We ran r²SCAN+U on AcPaMo₂O₈ [No. 82] and found that its magnetisation is 0.29 T.